Q: What does hybrid DFT (HSE06) give for NbNiGe (Pnma) (geometry optimized at the r²SCAN level, axis convention b < a < c)?
A: The ρ₀λ product along a (constant mean free path approximation) is 14.4 ×10⁻¹⁶ Ω m², the product of bulk resistivity and electron mean free path for current along b, with constant mean free path is 30.3 ×10⁻¹⁶ Ω m², the resistivity–mean free path product for transport along c, constant-λ approximation is 23.6 ×10⁻¹⁶ Ω m² and the resistivity × mean free path (constant MFP, based on direction-averaged conductivity) is 20.7 ×10⁻¹⁶ Ω m².

Task: estimate the DFT (r2SCAN) result for BaRu4Sb12 (Im-3) (r2SCAN structure).
Answer: ρ₀λ product (constant mean free path approximation) 57.8 ×10⁻¹⁶ Ω m²

Task: estimate the DFT (r2SCAN) result for AuBe (P213) (after r2SCAN structural relaxation).
Answer: ρ₀λ product (constant mean free path approximation) 13.6 ×10⁻¹⁶ Ω m²

Task: estimate the DFT-PBEsol result for LaAg2Si2 (I4/mmm) (after r2SCAN structural relaxation).
Answer: ρ₀λ product along a (constant mean free path approximation) 20.8 ×10⁻¹⁶ Ω m², resistivity–mean free path product for transport along c, constant-λ approximation 17.5 ×10⁻¹⁶ Ω m² and resistivity × mean free path (constant MFP, based on direction-averaged conductivity) 19.6 ×10⁻¹⁶ Ω m²

Q: What does DFT (r2SCAN) give for SrCd (Pm-3m) (r2SCAN structure)?
A: The ρ₀λ product (constant mean free path approximation) is 13.9 ×10⁻¹⁶ Ω m².

Q: What does LAK give for YB4 (P4/mbm) (r2SCAN structure)?
A: The ρ₀λ product along a (constant mean free path approximation) is 41.7 ×10⁻¹⁶ Ω m², the resistivity–mean free path product for transport along c, constant-λ approximation is 19.9 ×10⁻¹⁶ Ω m² and the resistivity × mean free path (constant MFP, based on direction-averaged conductivity) is 30.6 ×10⁻¹⁶ Ω m².

Q: What does r2SCAN with spin–orbit coupling give for LaPd2Ga (Pnma) (r2SCAN-relaxed structure, c < b < a)?
A: The ρ₀λ product along a (constant mean free path approximation) is 29.0 ×10⁻¹⁶ Ω m², the product of bulk resistivity and electron mean free path for current along b, with constant mean free path is 20.0 ×10⁻¹⁶ Ω m², the resistivity–mean free path product for transport along c, constant-λ approximation is 29.2 ×10⁻¹⁶ Ω m² and the resistivity × mean free path (constant MFP, based on direction-averaged conductivity) is 25.3 ×10⁻¹⁶ Ω m².

Task: estimate the DFT-PBEsol result for ScAg4 (I4/m) (r2SCAN structure).
Answer: ρ₀λ product along a (constant mean free path approximation) 16.8 ×10⁻¹⁶ Ω m², resistivity–mean free path product for transport along c, constant-λ approximation 15.3 ×10⁻¹⁶ Ω m² and resistivity × mean free path (constant MFP, based on direction-averaged conductivity) 16.2 ×10⁻¹⁶ Ω m²